Relaxed structures from a DFT study of N on O's site near the interface of SiO2 on the polar faces of GaN

They can include metastable forms and reference structures, such as a clean host or a free molecule. Learned potentials proposed many of the starting structures, and made any amorphous part.

A periodic cell (Ga79H6N76O72Si33, charge +3), relaxed in r2SCAN:
266
Lattice="11.4786 0 0 -0.4415 11.4701 0 0.483 -0.349 25.1699" pbc="T T T"
N 8.452 7.239 0.476
N 2.303 8.81 0.459
N 9.395 4.178 0.65
N 6.264 4.869 0.72
N 3.248 5.71 0.712
N 0.125 6.448 0.718
N 5.406 8.02 0.687
N 1.991 0.432 0.774
N 1.039 3.447 0.834
N 10.714 9.557 0.806
N 7.705 10.407 0.806
N 4.598 11.088 0.806
N 10.385 1.175 0.85
N 7.219 1.91 0.893
N 4.124 2.674 0.913
Ga 8.035 5.437 1.243
Ga 10.262 7.722 1.248
Ga 1.883 7.014 1.293
Ga 7.202 8.577 1.325
Ga 4.06 9.287 1.322
Ga 1.035 10.067 1.334
Ga 9.022 2.42 1.403
Ga 2.792 3.972 1.433
Ga 11.133 4.707 1.369
Ga 5.019 6.194 1.376
Ga 6.798 0.129 1.502
Ga 3.733 0.88 1.474
Ga 0.629 1.672 1.474
Ga 5.897 3.176 1.52
Ga 9.462 10.889 1.464
N 8.073 5.483 3.232
N 10.261 7.759 3.233
N 11.16 4.696 3.313
N 5.003 6.243 3.31
N 1.907 7.022 3.258
N 7.198 8.537 3.273
N 4.094 9.291 3.278
N 1.033 10.059 3.28
N 6.767 0.111 3.414
N 3.687 0.88 3.395
N 0.61 1.649 3.393
N 8.971 2.417 3.358
N 5.879 3.174 3.428
N 2.79 3.954 3.36
N 9.424 10.834 3.389
Ga 0.123 6.499 3.909
Ga 8.515 7.247 3.932
Ga 10.743 9.526 3.944
Ga 1.913 0.356 4.005
Ga 10.306 1.153 4.017
Ga 7.215 1.902 4.033
Ga 4.103 2.677 4.041
Ga 1.017 3.45 3.993
Ga 9.385 4.22 3.957
Ga 6.332 4.982 3.982
Ga 3.232 5.75 3.956
Ga 5.434 8.026 3.954
Ga 2.344 8.789 3.962
Ga 7.66 10.298 4.005
Ga 4.555 11.057 4.016
N 1.901 0.358 5.944
N 1.007 3.438 5.923
N 9.377 4.22 5.907
N 6.313 4.979 5.928
N 3.239 5.74 5.898
N 0.132 6.497 5.877
N 8.508 7.255 5.898
N 5.437 8.027 5.919
N 2.353 8.805 5.912
N 10.749 9.538 5.897
N 10.293 1.141 5.966
N 7.184 1.899 5.964
N 4.091 2.674 5.98
N 7.647 10.301 5.951
N 4.554 11.066 5.964
Ga 11.152 4.706 6.531
Ga 1.912 7.009 6.514
Ga 10.276 7.767 6.534
Ga 6.769 0.11 6.592
Ga 3.659 0.872 6.583
Ga 0.597 1.655 6.575
Ga 8.951 2.432 6.551
Ga 5.872 3.2 6.582
Ga 2.755 3.976 6.567
Ga 8.063 5.484 6.593
Ga 4.992 6.244 6.584
Ga 7.2 8.524 6.593
Ga 4.117 9.283 6.599
Ga 1.015 10.052 6.587
Ga 9.424 10.799 6.565
N 1.937 7.015 8.441
N 3.65 0.872 8.537
N 0.604 1.645 8.53
N 8.922 2.426 8.482
N 5.853 3.202 8.533
N 2.721 3.987 8.506
N 11.141 4.684 8.479
N 10.267 7.769 8.49
N 9.43 10.784 8.524
N 6.77 0.112 8.559
N 8.037 5.476 8.561
N 4.993 6.242 8.55
N 7.205 8.534 8.567
N 4.129 9.287 8.581
N 1.013 10.059 8.56
Ga 10.27 1.151 9.028
Ga 0.164 6.491 8.998
Ga 4.051 2.709 9.07
Ga 9.376 4.192 9.144
Ga 4.554 11.102 9.145
Ga 1.898 0.365 9.217
Ga 7.171 1.92 9.157
Ga 0.981 3.436 9.191
Ga 3.217 5.745 9.193
Ga 8.523 7.245 9.196
Ga 5.464 7.992 9.216
Ga 2.328 8.763 9.154
Ga 10.747 9.509 9.21
Ga 7.672 10.318 9.201
Ga 6.272 4.964 9.256
N 10.229 1.163 10.908
N 0.229 6.495 10.863
N 3.981 2.739 10.96
N 7.12 1.919 11.127
N 9.354 4.171 11.095
N 3.226 5.741 11.122
N 2.361 8.774 11.113
N 0.907 3.408 11.222
N 8.52 7.223 11.175
N 7.719 10.352 11.197
N 4.543 11.119 11.172
N 1.914 0.373 11.267
N 6.217 4.939 11.284
N 5.486 8.02 11.251
N 10.782 9.459 11.26
Ga 4.116 9.295 11.482
Ga 11.111 4.819 11.601
Ga 6.783 0.138 11.742
Ga 3.706 1.017 11.676
Ga 0.441 1.56 11.706
Ga 8.925 2.385 11.691
Ga 5.714 3.109 11.723
Ga 10.356 7.565 11.672
Ga 9.554 10.889 11.674
Ga 2.715 3.979 11.815
Ga 8.021 5.415 11.802
Ga 1.886 6.968 11.799
Ga 7.283 8.55 11.851
Ga 1.083 10.014 11.922
Ga 4.902 6.243 11.988
O 10.633 6.04 13.046
O 11.048 0.353 13.181
O 4.913 2.062 13.222
H 2.746 3.914 13.347
H 1.669 6.918 13.309
O 8.891 1.855 13.446
O 8.199 5.273 13.606
O 6.201 11.153 13.606
O 7.503 8.781 13.677
O 1.415 9.81 13.695
O 4.736 6.413 13.82
Si 9.903 0.895 14.243
Si 9.647 5.54 14.241
Si 7.314 10.121 14.506
O 3.721 10.606 14.602
O 8.653 11.001 14.703
Si 4.964 2.532 14.792
O 6 3.787 14.833
O 10.232 4.186 14.878
Si 2.447 9.573 14.881
O 3.075 8.098 14.954
Si 5.16 11.201 14.967
Si 3.874 6.703 15.152
O 9.696 6.752 15.317
O 3.546 2.913 15.448
O 2.807 5.483 15.431
O 10.591 1.646 15.493
O 5.52 1.209 15.587
O 6.201 10.195 15.724
O 1.013 3.451 15.784
Si 10.911 3.18 15.934
Si 2.503 4.013 16.03
O 7.296 6.055 15.998
Si 6.739 4.509 16.088
O 1.804 9.912 16.329
Si 8.546 7.043 16.392
O 8.376 8.679 16.489
O 7.907 3.506 16.566
O 4.718 6.893 16.567
O 10.685 10.059 16.746
O 5.609 4.562 17.268
O 10.307 3.373 17.447
Si 0.659 9.812 17.443
Si 9.215 9.778 17.37
O 8.295 11.103 17.54
O 2.623 4.079 17.64
Si 8.748 3.325 17.942
Si 5.218 6.032 17.86
O 9.036 6.635 17.875
O 0.618 8.376 18.208
O 0.992 10.986 18.543
O 8.349 1.941 18.672
O 6.527 6.537 18.704
Si 8.154 0.371 18.856
N 4.281 0.674 18.882
Si 2.646 5.028 18.925
O 4.011 5.891 18.938
O 9.524 9.327 18.903
O 8.292 4.457 19.008
O 1.355 5.977 19.045
Si 8.059 6.062 19.038
O 6.583 -0.039 19.081
O 3.659 1.724 19.079
Si 0.899 7.453 19.508
Si 5.358 -0.246 20.079
Si 1.308 -0.104 20.106
O 8.865 -0.17 20.209
O 2.635 3.977 20.182
O 4.327 9.74 20.238
O 1.527 1.509 20.346
O 2.16 8.136 20.266
Si 9.538 10.137 20.313
Si 2.801 2.456 20.535
O 8.523 6.634 20.46
O 11.123 7.295 20.53
O 10.933 10.884 20.662
Si 2.935 9.307 21.017
O 2.084 10.707 20.954
Si 9.68 7.417 21.263
O 9.288 8.988 21.392
O 5.557 0.471 21.505
O 3.725 2.274 21.814
O 3.217 8.883 22.534
Si 4.883 1.472 22.607
O 9.627 6.833 22.794
O 11.03 4.624 23.448
O 6.005 2.157 23.49
O 8.358 4.302 23.55
O 4.944 4.423 23.486
O 1.134 7.541 23.488
O 5.572 9.031 23.46
O 4.049 0.38 23.619
O 1.349 1.115 23.638
O 9.938 2.21 23.553
O 2.355 4.948 23.568
O 6.96 6.616 23.63
O 7.589 -0.241 23.74
O 9.798 10.754 23.724
O 4.275 6.87 23.782
Si 2.27 8.59 23.841
O 8.231 8.714 23.796
Ga 0.787 5.814 23.945
Si 8.508 7.139 23.923
O 1.545 10.066 23.872
Si 9.816 3.743 23.992
Ga 6.624 3.994 23.961
Ga 11.017 0.885 24.06
Si 3.799 5.335 24.093
Si 5.703 7.583 24.092
Ga 5.462 10.68 24.122
Si 2.449 0.1 24.19
Si 8.355 10.257 24.195
H 7.665 1.487 25.04
H 1.546 3.068 24.98
H 11.161 9.311 24.958
H 4.714 2.329 25.068

A periodic cell (Ga79H6N76O72Si33, charge +2, net moment 1 μB), relaxed in r2SCAN:
266
Lattice="11.4786 0 0 -0.4415 11.4701 0 0.483 -0.349 25.1699" pbc="T T T"
N 8.449 7.243 0.462
N 2.297 8.802 0.465
N 9.389 4.177 0.655
N 6.259 4.864 0.72
N 3.247 5.708 0.718
N 0.12 6.444 0.725
N 5.405 8.016 0.691
N 1.992 0.429 0.782
N 1.036 3.445 0.834
N 10.709 9.556 0.809
N 7.698 10.402 0.806
N 4.591 11.089 0.799
N 10.381 1.175 0.853
N 7.214 1.908 0.897
N 4.121 2.67 0.917
Ga 8.028 5.44 1.228
Ga 10.256 7.719 1.238
Ga 1.88 7.012 1.288
Ga 7.198 8.574 1.316
Ga 4.057 9.291 1.307
Ga 1.034 10.065 1.325
Ga 9.017 2.416 1.397
Ga 2.79 3.97 1.427
Ga 11.129 4.704 1.365
Ga 5.017 6.192 1.369
Ga 6.785 0.121 1.487
Ga 3.732 0.875 1.474
Ga 0.628 1.666 1.465
Ga 5.893 3.174 1.519
Ga 9.454 10.888 1.454
N 8.069 5.482 3.229
N 10.257 7.757 3.232
N 11.156 4.692 3.314
N 5 6.24 3.31
N 1.904 7.019 3.26
N 7.195 8.533 3.271
N 4.091 9.289 3.275
N 1.029 10.055 3.28
N 6.763 0.107 3.409
N 3.684 0.878 3.399
N 0.607 1.646 3.391
N 8.967 2.415 3.358
N 5.875 3.171 3.43
N 2.787 3.95 3.36
N 9.42 10.832 3.387
Ga 0.119 6.496 3.902
Ga 8.511 7.245 3.926
Ga 5.43 8.025 3.946
Ga 10.739 9.524 3.937
Ga 1.91 0.352 4
Ga 10.302 1.15 4.009
Ga 7.211 1.897 4.027
Ga 4.099 2.674 4.038
Ga 1.014 3.446 3.988
Ga 9.38 4.218 3.95
Ga 6.33 4.981 3.976
Ga 3.229 5.747 3.951
Ga 2.341 8.786 3.955
Ga 7.656 10.296 3.996
Ga 4.553 11.053 4.01
N 1.898 0.354 5.944
N 1.004 3.434 5.922
N 9.373 4.217 5.905
N 6.31 4.975 5.927
N 3.236 5.736 5.897
N 0.129 6.494 5.876
N 8.505 7.252 5.897
N 5.434 8.024 5.917
N 2.351 8.802 5.911
N 10.746 9.535 5.896
N 7.643 10.298 5.948
N 10.29 1.138 5.963
N 7.181 1.895 5.962
N 4.088 2.671 5.981
N 4.552 11.062 5.963
Ga 8.947 2.428 6.546
Ga 11.15 4.702 6.526
Ga 1.909 7.006 6.509
Ga 10.272 7.764 6.53
Ga 6.766 0.106 6.589
Ga 3.656 0.868 6.579
Ga 0.594 1.651 6.571
Ga 5.87 3.196 6.579
Ga 2.752 3.972 6.565
Ga 8.06 5.481 6.59
Ga 4.99 6.241 6.581
Ga 7.196 8.521 6.59
Ga 4.114 9.279 6.595
Ga 1.012 10.049 6.584
Ga 9.42 10.796 6.56
N 1.934 7.011 8.439
N 3.648 0.868 8.536
N 0.602 1.641 8.528
N 8.919 2.422 8.479
N 5.851 3.199 8.532
N 2.719 3.982 8.506
N 11.139 4.68 8.476
N 4.991 6.239 8.55
N 10.264 7.766 8.488
N 9.427 10.78 8.52
N 6.767 0.108 8.558
N 8.035 5.473 8.559
N 7.202 8.53 8.567
N 4.128 9.284 8.579
N 1.011 10.055 8.56
Ga 10.267 1.146 9.026
Ga 0.161 6.487 8.995
Ga 4.049 2.705 9.071
Ga 9.374 4.188 9.139
Ga 4.551 11.098 9.147
Ga 1.896 0.362 9.218
Ga 7.168 1.916 9.158
Ga 0.978 3.432 9.19
Ga 3.215 5.741 9.192
Ga 8.521 7.241 9.196
Ga 5.461 7.989 9.219
Ga 2.327 8.759 9.152
Ga 10.743 9.506 9.209
Ga 7.67 10.315 9.2
Ga 6.27 4.96 9.257
N 10.227 1.158 10.906
N 0.226 6.491 10.86
N 3.98 2.736 10.96
N 7.118 1.914 11.129
N 9.354 4.166 11.088
N 3.225 5.736 11.12
N 2.36 8.768 11.108
N 0.905 3.403 11.22
N 8.518 7.219 11.175
N 7.718 10.349 11.195
N 4.541 11.116 11.172
N 1.914 0.37 11.267
N 6.215 4.935 11.284
N 5.483 8.016 11.255
N 10.779 9.455 11.258
Ga 4.112 9.292 11.489
Ga 11.108 4.814 11.602
Ga 6.781 0.132 11.748
Ga 3.707 1.016 11.687
Ga 0.438 1.554 11.71
Ga 8.923 2.382 11.691
Ga 5.711 3.105 11.732
Ga 10.354 7.559 11.676
Ga 9.552 10.886 11.679
Ga 2.712 3.975 11.818
Ga 8.022 5.408 11.803
Ga 1.884 6.963 11.797
Ga 7.282 8.547 11.854
Ga 1.081 10.008 11.918
Ga 4.899 6.236 11.997
O 10.633 6.031 13.043
O 11.047 0.355 13.18
O 4.907 2.058 13.224
H 2.74 3.914 13.349
H 1.665 6.903 13.306
O 8.895 1.86 13.444
O 8.21 5.247 13.6
O 6.199 11.14 13.604
O 7.511 8.777 13.676
O 1.411 9.79 13.683
O 4.731 6.388 13.825
Si 9.904 0.9 14.249
Si 9.649 5.537 14.249
Si 7.318 10.111 14.516
O 3.718 10.58 14.582
O 8.649 11.005 14.694
Si 4.961 2.522 14.803
O 6.014 3.762 14.84
O 10.245 4.198 14.903
O 3.072 8.076 14.933
Si 2.437 9.551 14.878
Si 5.151 11.18 14.963
Si 3.876 6.689 15.166
O 9.683 6.773 15.293
O 3.543 2.909 15.446
O 10.596 1.654 15.489
O 2.818 5.467 15.462
O 5.505 1.185 15.581
O 6.193 10.177 15.72
O 1.018 3.452 15.82
Si 10.916 3.182 15.963
O 7.303 6.047 15.979
Si 2.515 3.999 16.081
Si 6.742 4.502 16.098
O 1.788 9.889 16.31
Si 8.541 7.046 16.386
O 8.355 8.678 16.497
O 7.909 3.508 16.589
O 4.732 6.906 16.564
O 10.668 10.015 16.706
O 5.6 4.573 17.255
Si 0.639 9.804 17.436
Si 9.211 9.779 17.38
O 10.3 3.362 17.465
O 8.288 11.102 17.544
O 2.654 4.048 17.682
Si 5.22 6.038 17.865
O 9.048 6.621 17.856
Si 8.742 3.312 17.973
O 0.629 8.367 18.199
O 0.931 10.984 18.5
O 8.342 1.927 18.685
O 6.544 6.535 18.692
Si 8.112 0.351 18.87
O 4.018 5.903 18.934
O 9.553 9.346 18.906
O 8.31 4.465 19.031
Si 2.66 5.018 18.964
O 1.362 5.97 18.99
Si 8.077 6.071 19.037
O 6.555 -0.057 19.059
N 3.918 0.616 19.306
O 4.09 1.985 19.441
Si 0.933 7.441 19.492
Si 5.294 -0.201 20.036
Si 1.38 -0.038 20.056
O 8.838 -0.188 20.216
O 2.213 8.082 20.249
O 1.604 1.555 20.32
O 2.63 4.054 20.267
O 4.329 9.75 20.293
Si 9.593 10.2 20.303
O 8.543 6.695 20.438
Si 2.902 2.498 20.505
O 11.16 7.272 20.524
O 10.937 11.033 20.593
Si 2.929 9.296 21.011
O 1.961 10.601 21.012
Si 9.72 7.454 21.245
O 9.402 9.036 21.394
O 5.542 0.502 21.501
O 3.618 2.321 21.96
O 3.199 8.853 22.54
Si 4.847 1.501 22.579
O 9.625 6.849 22.775
O 5.971 2.153 23.513
O 4.952 4.449 23.485
O 11.015 4.629 23.458
O 1.097 7.55 23.516
O 5.558 9.048 23.488
O 4.063 0.351 23.63
O 9.928 2.207 23.569
O 8.346 4.298 23.56
O 2.348 4.96 23.587
O 6.955 6.631 23.622
O 1.349 1.115 23.67
O 9.783 10.76 23.741
O 7.568 -0.226 23.764
O 4.269 6.879 23.799
Si 2.255 8.585 23.835
O 8.223 8.726 23.778
Ga 0.777 5.816 23.941
Si 8.504 7.153 23.898
O 1.536 10.06 23.901
Ga 11.02 0.883 24.05
Si 9.806 3.741 23.994
Ga 6.611 3.961 23.953
Si 3.798 5.341 24.093
Si 5.698 7.594 24.09
Ga 5.41 10.725 24.081
Si 2.457 0.094 24.188
Si 8.333 10.267 24.192
H 7.656 1.482 25.043
H 1.546 3.063 24.98
H 11.158 9.308 24.96
H 4.717 2.318 25.07

A periodic cell (Ga79H6N76O72Si33, charge +1, net moment 2 μB), relaxed in r2SCAN:
266
Lattice="11.4786 0 0 -0.4415 11.4701 0 0.483 -0.349 25.1699" pbc="T T T"
N 2.303 8.846 0.431
N 8.46 7.202 0.507
N 4.589 11.114 0.598
N 9.381 4.182 0.692
N 6.249 4.882 0.74
N 3.22 5.728 0.715
N 0.118 6.479 0.714
N 5.41 8.011 0.682
N 1.893 0.468 0.825
N 1.009 3.467 0.844
N 10.712 9.566 0.816
N 7.718 10.355 0.833
N 10.315 1.187 0.898
N 7.197 1.924 0.889
N 4.11 2.719 0.963
Ga 4.073 9.345 1.224
Ga 8.017 5.432 1.271
Ga 1.879 7.057 1.271
Ga 10.255 7.737 1.256
Ga 7.198 8.548 1.328
Ga 1.029 10.094 1.317
Ga 6.759 0.114 1.389
Ga 3.718 0.883 1.365
Ga 8.977 2.431 1.437
Ga 2.761 3.992 1.444
Ga 11.121 4.737 1.365
Ga 4.996 6.201 1.375
Ga 0.563 1.703 1.5
Ga 5.881 3.185 1.523
Ga 9.452 10.887 1.492
N 1.897 7.043 3.248
N 10.25 7.773 3.241
N 4.09 9.314 3.217
N 6.75 0.117 3.343
N 3.676 0.886 3.332
N 11.145 4.719 3.318
N 8.058 5.492 3.255
N 4.985 6.252 3.311
N 7.188 8.533 3.276
N 1.021 10.069 3.273
N 0.582 1.673 3.416
N 8.951 2.434 3.385
N 5.867 3.187 3.434
N 2.765 3.973 3.371
N 9.415 10.842 3.412
Ga 0.117 6.519 3.906
Ga 8.505 7.257 3.937
Ga 5.413 8.045 3.925
Ga 2.346 8.813 3.93
Ga 10.741 9.537 3.946
Ga 1.909 0.373 3.97
Ga 10.286 1.166 4.026
Ga 7.19 1.897 4.012
Ga 4.083 2.677 4.007
Ga 0.997 3.47 4
Ga 9.374 4.236 3.966
Ga 6.315 4.993 3.983
Ga 3.215 5.767 3.951
Ga 7.634 10.311 3.973
Ga 4.543 11.075 3.964
N 1.895 0.373 5.921
N 7.174 1.907 5.947
N 0.997 3.454 5.93
N 9.37 4.236 5.915
N 6.304 4.993 5.929
N 3.229 5.754 5.895
N 0.126 6.513 5.877
N 8.504 7.268 5.899
N 5.425 8.041 5.895
N 2.35 8.82 5.891
N 10.747 9.549 5.898
N 7.635 10.314 5.927
N 4.545 11.081 5.926
N 10.286 1.155 5.97
N 4.078 2.685 5.954
Ga 8.939 2.443 6.542
Ga 11.147 4.723 6.534
Ga 1.906 7.029 6.505
Ga 10.27 7.782 6.536
Ga 9.414 10.81 6.547
Ga 6.756 0.12 6.571
Ga 3.652 0.884 6.559
Ga 0.593 1.664 6.569
Ga 5.859 3.208 6.561
Ga 2.75 3.986 6.559
Ga 8.054 5.5 6.594
Ga 4.984 6.263 6.574
Ga 7.188 8.538 6.572
Ga 4.112 9.301 6.574
Ga 1.015 10.071 6.574
N 1.931 7.031 8.433
N 6.766 0.125 8.529
N 3.645 0.889 8.512
N 0.606 1.656 8.526
N 8.922 2.441 8.47
N 5.846 3.215 8.51
N 2.72 3.997 8.5
N 11.142 4.702 8.479
N 4.99 6.259 8.539
N 10.264 7.784 8.491
N 7.199 8.543 8.539
N 9.434 10.798 8.498
N 8.034 5.495 8.559
N 4.129 9.301 8.55
N 1.017 10.077 8.552
Ga 10.268 1.16 9.02
Ga 0.161 6.508 9.001
Ga 7.167 1.934 9.137
Ga 4.051 2.716 9.069
Ga 9.373 4.207 9.135
Ga 2.336 8.78 9.141
Ga 4.548 11.118 9.127
Ga 1.907 0.383 9.223
Ga 0.978 3.447 9.187
Ga 6.267 4.972 9.243
Ga 3.216 5.759 9.18
Ga 8.514 7.269 9.199
Ga 5.463 8.012 9.207
Ga 10.747 9.53 9.204
Ga 7.675 10.328 9.171
N 10.233 1.172 10.899
N 0.228 6.509 10.868
N 3.988 2.747 10.957
N 7.128 1.941 11.089
N 9.358 4.193 11.077
N 3.228 5.751 11.105
N 2.374 8.784 11.093
N 7.741 10.354 11.122
N 4.538 11.137 11.116
N 0.905 3.418 11.216
N 8.513 7.253 11.181
N 5.488 8.035 11.236
N 10.791 9.475 11.248
N 1.928 0.392 11.283
N 6.218 4.944 11.263
Ga 4.13 9.325 11.476
Ga 11.109 4.83 11.604
Ga 6.8 0.146 11.707
Ga 3.743 1.03 11.727
Ga 0.437 1.563 11.703
Ga 8.924 2.403 11.674
Ga 5.723 3.106 11.725
Ga 10.352 7.585 11.666
Ga 9.541 10.895 11.679
Ga 2.72 3.988 11.802
Ga 8.02 5.435 11.779
Ga 1.895 6.985 11.787
Ga 7.278 8.602 11.884
Ga 1.094 10.021 11.905
Ga 4.913 6.253 11.961
O 10.641 6.029 13.061
O 10.972 0.321 13.194
O 4.89 2.034 13.218
H 2.731 3.94 13.331
H 1.69 6.916 13.299
O 8.948 1.986 13.444
O 6.663 -0.17 13.457
O 8.188 5.296 13.576
O 7.431 8.924 13.682
O 1.461 9.761 13.659
O 4.778 6.356 13.795
Si 9.616 5.572 14.245
Si 9.84 0.924 14.258
Si 7.107 10.343 14.396
Si 4.968 2.42 14.81
O 8.52 11.113 14.765
O 6.057 3.641 14.883
O 3.143 8.066 14.931
Si 2.388 9.492 14.925
O 3.569 10.627 14.925
O 10.153 4.249 14.981
Si 3.93 6.668 15.13
O 9.637 6.824 15.279
O 3.52 2.889 15.363
O 2.836 5.474 15.407
O 10.59 1.675 15.484
O 0.992 3.495 15.733
O 6.131 10.221 15.711
O 5.439 1.191 15.756
Si 10.897 3.2 15.948
Si 4.769 11.064 15.915
Si 2.508 3.995 15.968
O 7.368 5.863 16.041
Si 6.778 4.333 16.159
O 1.56 9.619 16.3
Si 8.53 6.96 16.432
O 4.804 6.819 16.535
O 8.214 8.546 16.642
O 7.902 3.313 16.707
O 10.51 9.949 16.849
O 5.621 4.461 17.303
O 10.351 3.353 17.49
Si 0.501 9.641 17.483
Si 9.034 9.68 17.471
O 4.251 10.762 17.451
O 2.658 4.022 17.574
O 8.111 11 17.674
Si 5.275 5.96 17.843
O 9.112 6.498 17.872
Si 8.817 3.235 18.048
O 0.492 8.224 18.282
O 0.955 10.834 18.522
O 6.59 6.458 18.693
O 8.551 1.854 18.84
Si 2.721 4.925 18.893
O 4.046 5.85 18.894
Si 8.054 0.34 18.992
O 9.384 9.226 18.996
Si 4.538 11.112 18.979
O 8.346 4.389 19.092
O 1.417 5.846 19.096
Si 8.126 5.999 19.062
O 6.439 0.255 19.152
N 4.014 1.151 19.307
Si 0.944 7.326 19.552
O 4.063 9.965 19.997
Si 1.216 -0.154 20.058
O 2.826 3.792 20.058
O 2.23 8.052 20.213
O 1.67 1.415 20.252
O 8.181 11.109 20.339
Si 3.04 2.258 20.368
Si 9.447 10.106 20.36
O 8.576 6.648 20.46
O 10.731 11.091 20.491
O 11.209 7.135 20.618
Si 2.87 9.331 20.955
O 1.762 10.509 21.035
Si 9.759 7.365 21.301
O 9.488 8.957 21.473
O 4.055 2.176 21.591
O 5.326 0.005 22.344
O 3.253 8.874 22.453
Si 4.87 1.46 22.818
O 9.667 6.75 22.816
O 5.721 8.935 23.387
O 6.091 2.228 23.537
O 4.906 4.42 23.509
O 11.068 4.584 23.525
O 2.328 5.029 23.546
O 1.126 7.643 23.501
O 9.787 2.223 23.6
O 8.373 4.412 23.62
O 6.976 6.541 23.65
O 1.112 1.16 23.685
O 7.786 -0.269 23.776
O 4.287 6.878 23.791
O 8.314 8.62 23.817
Si 2.304 8.682 23.79
O 1.704 10.203 23.836
O 9.91 10.641 23.806
Ga 5.605 10.667 23.794
O 3.67 1.106 23.9
Ga 0.766 5.89 23.931
Si 8.531 7.035 23.941
Si 9.799 3.76 24.039
Ga 6.614 4.013 23.968
Ga 10.85 0.882 24.103
Si 3.776 5.358 24.093
Si 5.739 7.54 24.085
Si 2.318 0.284 24.24
Si 8.446 10.155 24.234
H 7.653 1.544 25.033
H 1.504 3.072 24.991
H 11.135 9.333 24.969
H 4.652 2.401 25.119
